Within HSE06 + Boltzmann transport with a constant relaxation time, tetragonal Cd₄Pt₂Sr (space group P4₂/mnm) (r²SCAN geometry) (remark: the same calculation in r2SCAN missed its lab check on Hall coefficients for a constant mean free path; a component's sign depends on the scattering that is assumed) is found to have an ordinary weak-field Hall coefficient at 295 K (negative if electron-like) (field along a) of 0.859 ×10⁻¹⁰ m³/C, an ordinary weak-field Hall coefficient at 295 K (negative if electron-like) (field along c) of 1.71 ×10⁻¹⁰ m³/C and an ordinary weak-field Hall coefficient at 295 K (negative if electron-like) (averaged over directions) of 1.14 ×10⁻¹⁰ m³/C. cubic Ga₄Pt₁₃Y₆ (space group Im3̄m) (r²SCAN geometry) was studied in r2SCAN + spin-orbit coupling + Boltzmann transport with a constant relaxation time (remark: the same calculation in r2SCAN missed its lab check on Hall coefficients for a constant mean free path; the mean Hall coefficient's sign depends on the scattering that is assumed), where its ordinary weak-field Hall coefficient at 295 K (negative if electron-like) equals -9.55 ×10⁻¹⁰ m³/C. cubic Ga₁₂PdLu₄ (space group Im3̄m) (r²SCAN geometry) was studied in PBEsol + Boltzmann transport with a constant relaxation time (remark: the same calculation in r2SCAN missed its lab check on Hall coefficients for a constant mean free path), where its ordinary weak-field Hall coefficient at 295 K (negative if electron-like) equals 2.45 ×10⁻¹⁰ m³/C. rock-salt TaC (space group Fm-3m) was studied in RPBE + Boltzmann transport with electron-phonon scattering (remark: the same calculation in r2SCAN missed its lab check on Hall coefficients for a constant mean free path; the phonons aren't converged), where its ordinary weak-field Hall coefficient at 295 K (negative if electron-like) equals -1.05 ×10⁻¹⁰ m³/C and its phonon-limited Hall mobility at 295 K equals 5.7 cm²/(V s). orthorhombic Ca₂LiSi₃ (space group Pnnm) (r²SCAN meta-GGA geometry, axes labelled b, a, c from longest to shortest) was studied in LAK + Boltzmann transport with a constant mean free path (remark: the same calculation in r2SCAN missed its lab check; so anisotropic that a polycrystal's value can lie far from the mean; numerically unsure, as it hardly conducts in one direction), where its ordinary weak-field Hall coefficient at 295 K (negative if electron-like) (field along a) equals 1.51 ×10⁻¹⁰ m³/C, its ordinary weak-field Hall coefficient at 295 K (negative if electron-like) (field along b) equals 13.4 ×10⁻¹⁰ m³/C, its ordinary weak-field Hall coefficient at 295 K (negative if electron-like) (field along c) equals 23.1 ×10⁻¹⁰ m³/C and its ordinary weak-field Hall coefficient at 295 K (negative if electron-like) (averaged over directions) equals 12.7 ×10⁻¹⁰ m³/C. Within HSE06 + Boltzmann transport with a constant relaxation time, LaNiSb (space group P63/mmc) (r2SCAN structure) (remark: the same calculation in r2SCAN missed its lab check on Hall coefficients for a constant mean free path; the mean Hall coefficient's sign depends on the scattering that is assumed; so anisotropic that a polycrystal's value can lie far from the mean) is found to have an ordinary weak-field Hall coefficient at 295 K (negative if electron-like) (field along a) of 24.8 ×10⁻¹⁰ m³/C, an ordinary weak-field Hall coefficient at 295 K (negative if electron-like) (field along c) of 29.9 ×10⁻¹⁰ m³/C and an ordinary weak-field Hall coefficient at 295 K (negative if electron-like) (averaged over directions) of 26.5 ×10⁻¹⁰ m³/C. Within LAK + Boltzmann transport with a constant mean free path, orthorhombic Al₄NiLu (space group Cmcm) (r²SCAN geometry, a < c < b setting) (remark: the same calculation in r2SCAN missed its lab check; so anisotropic that a polycrystal's value can lie far from the mean) is found to have an ordinary weak-field Hall coefficient at 295 K (negative if electron-like) (field along a) of 1.56 ×10⁻¹⁰ m³/C, an ordinary weak-field Hall coefficient at 295 K (negative if electron-like) (field along b) of 1.62 ×10⁻¹⁰ m³/C, an ordinary weak-field Hall coefficient at 295 K (negative if electron-like) (field along c) of 1.51 ×10⁻¹⁰ m³/C and an ordinary weak-field Hall coefficient at 295 K (negative if electron-like) (averaged over directions) of 1.56 ×10⁻¹⁰ m³/C. Within HSE06 + Boltzmann transport with a constant mean free path, orthorhombic IrNb (space group Pmma) (relaxed using the r2SCAN functional, b the shortest axis and a the longest) (remark: the same calculation in r2SCAN missed its lab check) is found to have an ordinary weak-field Hall coefficient at 295 K (negative if electron-like) (field along a) of -0.015 ×10⁻¹⁰ m³/C, an ordinary weak-field Hall coefficient at 295 K (negative if electron-like) (field along b) of 1.29 ×10⁻¹⁰ m³/C, an ordinary weak-field Hall coefficient at 295 K (negative if electron-like) (field along c) of 1.03 ×10⁻¹⁰ m³/C and an ordinary weak-field Hall coefficient at 295 K (negative if electron-like) (averaged over directions) of 0.771 ×10⁻¹⁰ m³/C. Within r2SCAN + Boltzmann transport with a constant relaxation time, cubic Au₅Ca (space group F4̄3m) (r²SCAN geometry) (remark: this method missed its lab check on Hall coefficients for a constant mean free path) is found to have an ordinary weak-field Hall coefficient at 295 K (negative if electron-like) of -4.86 ×10⁻¹⁰ m³/C. orthorhombic SnNiY (space group Pnma) (r2SCAN cell and atomic positions, with c > a > b) was studied in r2SCAN + Boltzmann transport with a constant relaxation time (remark: this method missed its lab check on Hall coefficients for a constant mean free path; so anisotropic that a polycrystal's value can lie far from the mean), where its ordinary weak-field Hall coefficient at 295 K (negative if electron-like) (field along a) equals 7.47 ×10⁻¹⁰ m³/C, its ordinary weak-field Hall coefficient at 295 K (negative if electron-like) (field along b) equals -0.483 ×10⁻¹⁰ m³/C, its ordinary weak-field Hall coefficient at 295 K (negative if electron-like) (field along c) equals 4.09 ×10⁻¹⁰ m³/C and its ordinary weak-field Hall coefficient at 295 K (negative if electron-like) (averaged over directions) equals 3.69 ×10⁻¹⁰ m³/C. tetragonal YB₂C₂ (space group P4/mbm) (r²SCAN geometry) was studied in PBEsol + Boltzmann transport with a constant mean free path (remark: the same calculation in r2SCAN missed its lab check), where its ordinary weak-field Hall coefficient at 295 K (negative if electron-like) (field along a) equals -3.08 ×10⁻¹⁰ m³/C, its ordinary weak-field Hall coefficient at 295 K (negative if electron-like) (field along c) equals -1.70 ×10⁻¹⁰ m³/C and its ordinary weak-field Hall coefficient at 295 K (negative if electron-like) (averaged over directions) equals -2.62 ×10⁻¹⁰ m³/C. hexagonal Al₉Ni₂Ba (space group P6/mmm) (r²SCAN geometry) was studied in LAK + Boltzmann transport with a constant mean free path (remark: the same calculation in r2SCAN missed its lab check; a component's sign depends on the scattering that is assumed), where its ordinary weak-field Hall coefficient at 295 K (negative if electron-like) (field along a) equals -1.03 ×10⁻¹⁰ m³/C, its ordinary weak-field Hall coefficient at 295 K (negative if electron-like) (field along c) equals 2.71 ×10⁻¹⁰ m³/C and its ordinary weak-field Hall coefficient at 295 K (negative if electron-like) (averaged over directions) equals 0.214 ×10⁻¹⁰ m³/C. Within HSE06 + Boltzmann transport with a constant relaxation time, IrTe2 (space group C2) (r2SCAN structure, axes b < a < c) (remark: the same calculation in r2SCAN missed its lab check on Hall coefficients for a constant mean free path; without dispersion, so weakly bound layers or chains may lie too far apart; the mean Hall coefficient's sign depends on the scattering that is assumed; so anisotropic that a polycrystal's value can lie far from the mean) is found to have an ordinary weak-field Hall coefficient at 295 K (negative if electron-like) (averaged over directions) of -6.00 ×10⁻¹⁰ m³/C. hexagonal Ga₂Rh₃La (space group P6/mmm) (r²SCAN geometry) was studied in r2SCAN + spin-orbit coupling + Boltzmann transport with a constant relaxation time (remark: the same calculation in r2SCAN missed its lab check on Hall coefficients for a constant mean free path; may not be converged; so anisotropic that a polycrystal's value can lie far from the mean), where its ordinary weak-field Hall coefficient at 295 K (negative if electron-like) (field along a) equals -0.154 ×10⁻¹⁰ m³/C, its ordinary weak-field Hall coefficient at 295 K (negative if electron-like) (field along c) equals 11.2 ×10⁻¹⁰ m³/C and its ordinary weak-field Hall coefficient at 295 K (negative if electron-like) (averaged over directions) equals 3.63 ×10⁻¹⁰ m³/C. Within r2SCAN + spin-orbit coupling + Boltzmann transport with a constant mean free path, Ni5Sb2 (space group C2/m) (r2SCAN structure, axes b < c < a) (remark: the same calculation in r2SCAN missed its lab check; the mean Hall coefficient's sign depends on the scattering that is assumed) is found to have an ordinary weak-field Hall coefficient at 295 K (negative if electron-like) (averaged over directions) of 0.006 ×10⁻¹⁰ m³/C. monoclinic AlAu (space group P2₁/m) (r2SCAN cell and atomic positions, with c > a > b) was studied in r2SCAN + spin-orbit coupling + Boltzmann transport with a constant mean free path (remark: the same calculation in r2SCAN missed its lab check; a component's sign depends on the scattering that is assumed; so anisotropic that a polycrystal's value can lie far from the mean), where its ordinary weak-field Hall coefficient at 295 K (negative if electron-like) (averaged over directions) equals 0.570 ×10⁻¹⁰ m³/C. orthorhombic PtCaGe₂ (space group Immm) (r2SCAN-relaxed structure, a < b < c) was studied in LAK + Boltzmann transport with a constant relaxation time (remark: the same calculation in r2SCAN missed its lab check on Hall coefficients for a constant mean free path; a component's sign depends on the scattering that is assumed; so anisotropic that a polycrystal's value can lie far from the mean), where its ordinary weak-field Hall coefficient at 295 K (negative if electron-like) (field along a) equals -3.05 ×10⁻¹⁰ m³/C, its ordinary weak-field Hall coefficient at 295 K (negative if electron-like) (field along b) equals 1.93 ×10⁻¹⁰ m³/C, its ordinary weak-field Hall coefficient at 295 K (negative if electron-like) (field along c) equals 0.736 ×10⁻¹⁰ m³/C and its ordinary weak-field Hall coefficient at 295 K (negative if electron-like) (averaged over directions) equals -0.129 ×10⁻¹⁰ m³/C. Within LAK + Boltzmann transport with a constant relaxation time, YIrSi3 (space group I4mm) (r2SCAN structure) (remark: the same calculation in r2SCAN missed its lab check on Hall coefficients for a constant mean free path) is found to have an ordinary weak-field Hall coefficient at 295 K (negative if electron-like) (field along a) of 0.877 ×10⁻¹⁰ m³/C, an ordinary weak-field Hall coefficient at 295 K (negative if electron-like) (field along c) of 1.62 ×10⁻¹⁰ m³/C and an ordinary weak-field Hall coefficient at 295 K (negative if electron-like) (averaged over directions) of 1.12 ×10⁻¹⁰ m³/C. luberoite (Pt₅Se₄) (r2SCAN cell and atomic positions, with c > a > b) was studied in r2SCAN + spin-orbit coupling + Boltzmann transport with a constant mean free path (remark: the same calculation in r2SCAN missed its lab check), where its ordinary weak-field Hall coefficient at 295 K (negative if electron-like) (averaged over directions) equals 0.978 ×10⁻¹⁰ m³/C. Within RPBE + Boltzmann transport with electron-phonon scattering, half-Heusler SnCuMg (remark: the same calculation in r2SCAN missed its lab check on Hall coefficients for a constant mean free path) is found to have an ordinary weak-field Hall coefficient at 295 K (negative if electron-like) of 2.49 ×10⁻¹⁰ m³/C and a phonon-limited Hall mobility at 295 K of 37 cm²/(V s). TiB (space group Pnma) (r2SCAN structure, axes b < c < a) was studied in r2SCAN + Boltzmann transport with a constant relaxation time (remark: this method missed its lab check on Hall coefficients for a constant mean free path; so anisotropic that a polycrystal's value can lie far from the mean), where its ordinary weak-field Hall coefficient at 295 K (negative if electron-like) (field along a) equals 0.491 ×10⁻¹⁰ m³/C, its ordinary weak-field Hall coefficient at 295 K (negative if electron-like) (field along b) equals 2.49 ×10⁻¹⁰ m³/C, its ordinary weak-field Hall coefficient at 295 K (negative if electron-like) (field along c) equals 0.680 ×10⁻¹⁰ m³/C and its ordinary weak-field Hall coefficient at 295 K (negative if electron-like) (averaged over directions) equals 1.22 ×10⁻¹⁰ m³/C. Within PBEsol + Boltzmann transport with electron-phonon scattering, sudburyite (palladium antimonide) (remark: the same calculation in r2SCAN missed its lab check on Hall coefficients for a constant mean free path) is found to have an ordinary weak-field Hall coefficient at 295 K (negative if electron-like) (field along a) of -0.892 ×10⁻¹⁰ m³/C, an ordinary weak-field Hall coefficient at 295 K (negative if electron-like) (field along c) of -1.69 ×10⁻¹⁰ m³/C, an ordinary weak-field Hall coefficient at 295 K (negative if electron-like) (averaged over directions) of -1.16 ×10⁻¹⁰ m³/C and a phonon-limited Hall mobility at 295 K (from the means over directions) of 8.1 cm²/(V s). tetragonal Ni₂LuGe₂ (space group I4/mmm) (r²SCAN geometry) was studied in r2SCAN + spin-orbit coupling + Boltzmann transport with a constant relaxation time (remark: the same calculation in r2SCAN missed its lab check on Hall coefficients for a constant mean free path; the mean Hall coefficient's sign depends on the scattering that is assumed), where its ordinary weak-field Hall coefficient at 295 K (negative if electron-like) (field along a) equals 1.83 ×10⁻¹⁰ m³/C, its ordinary weak-field Hall coefficient at 295 K (negative if electron-like) (field along c) equals -1.08 ×10⁻¹⁰ m³/C and its ordinary weak-field Hall coefficient at 295 K (negative if electron-like) (averaged over directions) equals 0.864 ×10⁻¹⁰ m³/C. orthorhombic PbPdCa (space group Pnma) (r2SCAN cell and atomic positions, with c > a > b) was studied in r2SCAN + spin-orbit coupling + Boltzmann transport with a constant mean free path (remark: the same calculation in r2SCAN missed its lab check), where its ordinary weak-field Hall coefficient at 295 K (negative if electron-like) (field along a) equals 4.82 ×10⁻¹⁰ m³/C, its ordinary weak-field Hall coefficient at 295 K (negative if electron-like) (field along b) equals -2.89 ×10⁻¹⁰ m³/C, its ordinary weak-field Hall coefficient at 295 K (negative if electron-like) (field along c) equals -5.19 ×10⁻¹⁰ m³/C and its ordinary weak-field Hall coefficient at 295 K (negative if electron-like) (averaged over directions) equals -1.09 ×10⁻¹⁰ m³/C. tetragonal dimolybdenum nitride (space group I4₁/amd) (r²SCAN geometry) was studied in r2SCAN + spin-orbit coupling + Boltzmann transport with a constant mean free path (remark: the same calculation in r2SCAN missed its lab check; the lattice has imaginary phonons at 295 K in one or more functionals), where its ordinary weak-field Hall coefficient at 295 K (negative if electron-like) (field along a) equals -1.46 ×10⁻¹⁰ m³/C, its ordinary weak-field Hall coefficient at 295 K (negative if electron-like) (field along c) equals -1.83 ×10⁻¹⁰ m³/C and its ordinary weak-field Hall coefficient at 295 K (negative if electron-like) (averaged over directions) equals -1.58 ×10⁻¹⁰ m³/C. Within HSE06 + Boltzmann transport with a constant relaxation time, tetragonal Pd₃As (space group I4̄) (r²SCAN geometry) (remark: the same calculation in r2SCAN missed its lab check on Hall coefficients for a constant mean free path; the mean Hall coefficient's sign depends on the scattering that is assumed; so anisotropic that a polycrystal's value can lie far from the mean) is found to have an ordinary weak-field Hall coefficient at 295 K (negative if electron-like) (field along a) of -0.103 ×10⁻¹⁰ m³/C, an ordinary weak-field Hall coefficient at 295 K (negative if electron-like) (field along c) of 0.673 ×10⁻¹⁰ m³/C and an ordinary weak-field Hall coefficient at 295 K (negative if electron-like) (averaged over directions) of 0.156 ×10⁻¹⁰ m³/C. Within PBEsol + Boltzmann transport with a constant relaxation time, orthorhombic Pd₂As (space group Cmc2₁) (r²SCAN geometry, a < c < b setting) (remark: the same calculation in r2SCAN missed its lab check on Hall coefficients for a constant mean free path) is found to have an ordinary weak-field Hall coefficient at 295 K (negative if electron-like) (field along a) of -10.9 ×10⁻¹⁰ m³/C, an ordinary weak-field Hall coefficient at 295 K (negative if electron-like) (field along b) of 1.23 ×10⁻¹⁰ m³/C, an ordinary weak-field Hall coefficient at 295 K (negative if electron-like) (field along c) of 2.32 ×10⁻¹⁰ m³/C and an ordinary weak-field Hall coefficient at 295 K (negative if electron-like) (averaged over directions) of -2.46 ×10⁻¹⁰ m³/C. monoclinic Cu₄Bi₅S₁₀ (space group C2/m) (relaxed using the r2SCAN functional, b the shortest axis and a the longest) was studied in r2SCAN + spin-orbit coupling + Boltzmann transport with a constant mean free path (remark: the same calculation in r2SCAN missed its lab check; a component's sign depends on the scattering that is assumed; so anisotropic that a polycrystal's value can lie far from the mean), where its ordinary weak-field Hall coefficient at 295 K (negative if electron-like) (averaged over directions) equals 16.3 ×10⁻¹⁰ m³/C. tetragonal Nb₅Sr₂O₉ (space group P4/mmm) (r²SCAN geometry) was studied in PBEsol + Boltzmann transport with a constant relaxation time (remark: the same calculation in r2SCAN missed its lab check on Hall coefficients for a constant mean free path; so anisotropic that a polycrystal's value can lie far from the mean), where its ordinary weak-field Hall coefficient at 295 K (negative if electron-like) (field along a) equals -6.11 ×10⁻¹⁰ m³/C, its ordinary weak-field Hall coefficient at 295 K (negative if electron-like) (field along c) equals -3.54 ×10⁻¹⁰ m³/C and its ordinary weak-field Hall coefficient at 295 K (negative if electron-like) (averaged over directions) equals -5.25 ×10⁻¹⁰ m³/C. Within r2SCAN + Boltzmann transport with a constant relaxation time, orthorhombic GaNi₂Lu₆ (space group Immm) (r2SCAN-relaxed structure, a < b < c) (remark: this method missed its lab check on Hall coefficients for a constant mean free path; a component's sign depends on the scattering that is assumed) is found to have an ordinary weak-field Hall coefficient at 295 K (negative if electron-like) (field along a) of -3.10 ×10⁻¹⁰ m³/C, an ordinary weak-field Hall coefficient at 295 K (negative if electron-like) (field along b) of 12.6 ×10⁻¹⁰ m³/C, an ordinary weak-field Hall coefficient at 295 K (negative if electron-like) (field along c) of 7.99 ×10⁻¹⁰ m³/C and an ordinary weak-field Hall coefficient at 295 K (negative if electron-like) (averaged over directions) of 5.82 ×10⁻¹⁰ m³/C. Within r2SCAN + spin-orbit coupling + Boltzmann transport with a constant mean free path, hexagonal Rh₃La₇ (space group P6₃mc) (r²SCAN geometry) (remark: the same calculation in r2SCAN missed its lab check) is found to have an ordinary weak-field Hall coefficient at 295 K (negative if electron-like) (field along a) of 2.16 ×10⁻¹⁰ m³/C, an ordinary weak-field Hall coefficient at 295 K (negative if electron-like) (field along c) of 3.72 ×10⁻¹⁰ m³/C and an ordinary weak-field Hall coefficient at 295 K (negative if electron-like) (averaged over directions) of 2.68 ×10⁻¹⁰ m³/C. tetragonal Ag₂SrGe₂ (space group I4/mmm) (r²SCAN geometry) was studied in r2SCAN + spin-orbit coupling + Boltzmann transport with a constant mean free path (remark: the same calculation in r2SCAN missed its lab check; a component's sign depends on the scattering that is assumed), where its ordinary weak-field Hall coefficient at 295 K (negative if electron-like) (field along a) equals 0.169 ×10⁻¹⁰ m³/C, its ordinary weak-field Hall coefficient at 295 K (negative if electron-like) (field along c) equals -0.648 ×10⁻¹⁰ m³/C and its ordinary weak-field Hall coefficient at 295 K (negative if electron-like) (averaged over directions) equals -0.103 ×10⁻¹⁰ m³/C.